{"formula": "reaction MoH2Cp2* → MoHCp2* + H* on Mo(110) precovered with 6.8 O per nm²", "case": "surface cell area 1.75 nm²", "xc": "RPBE//rev-vdW-DF2", "transition-state energy referenced to the vapour-phase reactant [eV]": -1.10, "ΔEa,app (covered − clean), with gas-phase reference states [eV]": 0.89}
{"formula": "cleavage of iodine from surface-bound SiI₃CH₃, with SiI₂CH₃ and I both staying adsorbed, on tetragonal MoSi₂(112) terminated by silicon", "xc": "RPBE//rev-vdW-DF2", "transition-state energy referenced to the vapour-phase reactant [eV]": 0.66}
{"formula": "reaction Ir(EtCp)(cod)* → Ir(cod)* + (EtCp)* on Ir(111) precovered with 5.6 NH per nm²", "case": "1.61 nm² cell, cod: 1,5-cyclooctadiene", "xc": "RPBE//rev-vdW-DF2", "remark": "the layer has a lower arrangement that the search missed; the layer rearranges into a higher form than its reference, and a lower one may exist; the search may have missed a lower arrangement of the layer; the path may rise further; only an estimate, as no saddle converged", "transition-state energy referenced to the vapour-phase reactant [eV]": 3.30}
{"formula": "reaction Ru(acac)2(CO)2* → Ru(CH3C(O)CHC(CH2)O)(acac)(CO)2* + H* on Ru(0001)", "case": "acac: acetylacetonate", "xc": "RPBE//rev-vdW-DF2", "transition-state energy referenced to the vapour-phase reactant [eV]": 0.58}
{"formula": "elementary step Al(C₂H₅)₃* → Al(C₂H₅)₂* + C₂H₅* over the Al termination of θ-CuAl₂(001) in the presence of 4.1 preadsorbed C₂H₅ species per nm²", "case": "surface cell area 1.46 nm²", "xc": "optB88-vdW//rev-vdW-DF2", "remark": "the same calculation in rev-vdW-DF2 missed its lab check on clean surfaces' barriers; the layer rearranges into a higher form than its reference, and a lower one may exist; getting through the layer probably has a higher barrier", "transition-state energy referenced to the vapour-phase reactant [eV]": -0.56}
{"formula": "the reaction HCOOH* → CHOH* + O* on Rh(211) precovered with 1.7 hfac per nm²", "case": "1.78 nm² cell, hfac: hexafluoroacetylacetonate", "xc": "RPBE//rev-vdW-DF2", "remark": "the search may have missed a lower arrangement of the layer; any barrier to entering the layer is left out", "transition-state energy referenced to the vapour-phase reactant [eV]": 0.99}
{"formula": "the reaction AlH2(CH3)* → AlH2* + CH3* on Al/Ir-terminated IrAl(110)", "xc": "RPBE//rev-vdW-DF2", "remark": "the barrier may be far too high, as the path may not begin at the reactant's lowest pose", "transition-state energy referenced to the vapour-phase reactant [eV]": -1.63}
{"formula": "SiHCl₃* dissociation to SiCl₃* and H* on the Ni/Si-terminated NiSi(111) surface with 2.6 preadsorbed Si atoms per nm²", "case": "surface cell area 1.16 nm²", "xc": "RPBE//rev-vdW-DF2", "transition-state energy referenced to the vapour-phase reactant [eV]": 0.98, "ΔEa,app (covered − clean), with gas-phase reference states [eV]": 0.26}
{"formula": "the reaction Ni(acac)2* → Ni(acac)* + acac* on Al/Ni-terminated NiAl(110) precovered with 2.4 CH3 per nm²", "case": "1.64 nm² cell, acac: acetylacetonate", "xc": "RPBE//rev-vdW-DF2", "remark": "any barrier to entering the layer is left out; only an estimate, as no saddle converged", "transition-state energy referenced to the vapour-phase reactant [eV]": 1.40}
{"formula": "SiBr₂I₂* → SiBrI₂* + Br* on C49 TiSi₂(021) (Si-terminated, a < c < b setting)", "xc": "RPBE//rev-vdW-DF2", "remark": "the path may rise further; only an estimate, as no saddle converged", "transition-state energy referenced to the vapour-phase reactant [eV]": 0.50}
{"formula": "the reaction Co(CH2CHCH2)(CO)3* → Co(CO)3* + CH2CHCH2* on Si-terminated CoSi2(111)", "xc": "optB88-vdW//rev-vdW-DF2", "remark": "the same calculation in rev-vdW-DF2 missed its lab check; DFT didn't follow the whole path", "transition-state energy referenced to the vapour-phase reactant [eV]": 0.17}
{"formula": "surface reaction SiI₃CH₃* → CH₃* + SiI₃* on the Si termination of TiSi(210) indexed with b < c < a", "xc": "rev-vdW-DF2", "remark": "this method missed its lab check; only an estimate, as no saddle converged; further bonds break past the saddle", "transition-state energy referenced to the vapour-phase reactant [eV]": -0.72}